Simulation summary

Compound, Space group, Case, Theory, Result
KIr₂P₂, I4/mmm, "wavelength: 633, thickness: 10", PBEsol, yellowness b* -5; chroma C* 5; share of sunlight that a flat surface absorbs 61 %; share of daylight that a film 10 nm thick passes 39 %; width of the hyperbolic range of photon energy 0.31 eV
LiTiPd2, Fm-3m, "wavelength: 633, thickness: 10", PBEsol, yellowness b* 6; chroma C* 9; share of sunlight that a flat surface absorbs 42 %; transmittance of daylight through a film 10 nm thick 21 %; width of the hyperbolic range of photon energy 0.00 eV; contrast of the reflectance between polarisations at 633 nm 0 points
MgNi₃Si₇, R-3c, "wavelength: 350, thickness: 10", PBEsol, yellowness b* 1; chroma C* 1; share of sunlight that a flat surface absorbs 37 %; transmittance of daylight through a film 10 nm thick 12 %; width of the hyperbolic range of photon energy 0.00 eV; contrast of the reflectance between polarisations at 350 nm 2 points
AgMoO₃, Pm-3m, "wavelength: 633, thickness: 200", PBEsol, yellowness b* -9; chroma C* 11; share of sunlight that a flat surface absorbs 51 %; transmittance of daylight through a film 200 nm thick 2 %; width of the hyperbolic range of photon energy 0.00 eV; contrast of the reflectance between polarisations at 633 nm 0 points